Calculated properties

Crystal & Symmetry & Case & Method & Remark & Result \\
\hline
Au1 Ir1 S2 & P2/c, No. 13 & - & DFT (r2SCAN) & - & Vzz at the Au nucleus -39.0 ×10²¹ V/m²; asymmetry parameter of the electric field gradient at Au 0.20; magnitude of the Au quadrupole coupling constant 516 MHz; position of the highest-frequency peak in the gold NQR spectrum 260 MHz; Vzz at the Ir nucleus 13.7 ×10²¹ V/m²; asymmetry parameter of the electric field gradient at Ir 0.33 \\
Ir1 O12 Yb6 & R-3, No. 148 & 193Ir Mössbauer parameters & DFT (r2SCAN) & - & Ir quadrupole splitting 1.36 mm/s; Vzz at the Ir nucleus 8.82 ×10²¹ V/m²; asymmetry parameter of the electric field gradient at Ir 0.00 \\
ZnAlAsSe & R3m & neutral Al vacancy, Al-rich & DFT (r2SCAN) & - & Δμ_tot 1 μ_B \\
Eu1 Pd3 & Pm-3m, No. 221 & - & r2SCAN+U & - & AFM ordering temperature (TN) 14 K; mean-field critical temperature 24 K; Weiss temperature θW 9.1 K; magnon bandwidth W 4.1 meV \\
Au1 Cd1 K1 S2 & P2/c, No. 13 & - & r2SCAN+rVV10 & - & Vzz at the Au nucleus -56.1 ×10²¹ V/m²; asymmetry parameter of the electric field gradient at Au 0.18; magnitude of the Au quadrupole coupling constant 742 MHz; position of the highest-frequency peak in the gold NQR spectrum 373 MHz \\
Ba4 Ga2 O7 & P2₁/c, No. 14 & Ga self-interstitial & r2SCAN with HSE06 band edges & - & (−2/−3) defect level below the bottom of the conduction band 0.21 eV \\
monoclinic zirconium dioxide & - & Sr–N defect pair (Sr_Zr–N_O) & DFT (r2SCAN) & - & E(d = 3.88 Å) − E(nearest pair) for q = -3 (lowest found) -0.37 eV; E(d = 4.05 Å) − E(nearest pair) for q = -3 (lowest found) -0.34 eV; E(d = 4.27 Å) − E(nearest pair) for q = -3 (lowest found) -0.34 eV; E(d = 4.4 Å) − E(nearest pair) for q = -3 (lowest found) -0.38 eV; E(d = 4.47 Å) − E(nearest pair) for q = -3 (lowest found) -0.33 eV; E(d = 4.52 Å) − E(nearest pair) for q = -3 (lowest found) -0.15 eV \\
Au2 Ti5 V1 & P-4m2, No. 115 & - & r2SCAN with spin–orbit coupling & - & MAE density 0.21 MJ/m³; magneto-crystalline anisotropy energy E_MCA 0.17 meV per magnetic atom \\
Ag1 S4 Ti2 & C2/m, No. 12 & - & DFT (r2SCAN) & - & ⟨μ_spin(Ti)⟩ including induced moments 0.26 μ_B \\
Al3 Pt1 Zr2 & R-3m, No. 166 & - & DFT (r2SCAN) & - & abs(m_spin) on Zr (SOC) 0.32 μ_B \\
C1 Fe1 Mg1 Sc2 & P4/mmm, No. 123 & - & r2SCAN with spin–orbit coupling & - & MAE density 0.26 MJ/m³; magneto-crystalline anisotropy energy E_MCA 0.13 meV per magnetic atom \\
Au1 Cl4 Tl2 & P4/mmm, No. 123 & - & r2SCAN+rVV10 & - & Vzz at the Au nucleus 22.2 ×10²¹ V/m²; asymmetry parameter of the electric field gradient at Au 0.00; magnitude of the Au quadrupole coupling constant 294 MHz; position of the highest-frequency peak in the gold NQR spectrum 147 MHz \\
Hf2 La2 O5 Se2 & I4/mmm, No. 139 & - & GW (G0W0 from r2SCAN) & - & theoretical E_gap 3.31 eV \\
Ir1 Mg1 O6 Sr3 & R-3c, No. 167 & - & r2SCAN shifted to the HSE06 gap & - & real part of the complex refractive index at 589 nm 1.09 \\
manganese mononitride & F-43m, No. 216 & - & r2SCAN with spin–orbit coupling & - & Mn orbital moment for magnetization along [1 −1 1] -0.012 μ_B; N orbital moment for magnetization along [1 −1 1] -0.005 μ_B; Mn orbital moment for magnetization along [110] -0.005 μ_B \\
YAuSe2 & Pmn21 & - & r2SCAN+rVV10 & - & Vzz at the Au nucleus -42.3 ×10²¹ V/m²; asymmetry parameter of the electric field gradient at Au 0.07; magnitude of the Au quadrupole coupling constant 559 MHz; position of the highest-frequency peak in the gold NQR spectrum 280 MHz \\
BiITe/ZrSSe vdW heterojunction & - & - & HSE06 with a spin-orbit shift & - & theoretical bandgap of ZrSSe 1.376 eV; theoretical bandgap of BiITe 0.974 eV \\
boron subarsenide & R-3m, No. 166 & Ge incorporated on the As sublattice & hybrid DFT (HSE06) & - & (0/−1) defect level above the top of the valence band 0.62 eV; (0/−1) defect level below the bottom of the conduction band 2.79 eV \\
Ca1 Fe3 Si2 & P6₃/mmc, No. 194 & - & r2SCAN with spin–orbit coupling & - & Ca orbital moment for magnetization along the c axis 0.000 μ_B; Si orbital moment for magnetization along the c axis -0.002 μ_B; local orbital moment on Ca for spin quantisation along the a axis -0.003 μ_B; local orbital moment on Si for spin quantisation along the a axis 0.000 μ_B \\
Cu2 Mg1 O4 & I4₁/a, No. 88 & Cr incorporated on the Mg sublattice, reservoirs: phases into which the host would decompose & r2SCAN with HSE06 band edges & further charges may be stable & E_f(q = +2, EF = E_VBM) -0.43 eV; E_f(q = +1, EF = E_VBM) 1.28 eV \\
Ca1 Cu1 Ge2 Ir1 & I-4m2, No. 119 & - & DFT (r2SCAN) & - & magnitude of the Ir quadrupole coupling constant 238 MHz; position of the highest-frequency peak in the iridium NQR spectrum 119 MHz \\
Ca2 O10 Si2 Sn1 Ti1 & P-1, No. 2 & Al incorporated on the Sn sublattice, growth conditions most conducive to defect formation & r2SCAN with HSE06 band edges & - & E_f(q = 0, EF = E_VBM) 1.83 eV \\
Br5 Cl1 Os1 Rb2 & I4mm, No. 107 & 189Os Mössbauer parameters & r2SCAN+rVV10 & - & osmium nuclear quadrupole coupling e²Qq 22.09 mm/s; Vzz at the Os nucleus 31.0 ×10²¹ V/m²; asymmetry parameter of the electric field gradient at Os 0.00 \\
Ag3 Au1 Sr2 & Fmmm, No. 69 & - & DFT (r2SCAN) & - & Vzz at the Au nucleus 21.1 ×10²¹ V/m²; asymmetry parameter of the electric field gradient at Au 0.00; magnitude of the Au quadrupole coupling constant 280 MHz; position of the highest-frequency peak in the gold NQR spectrum 140 MHz \\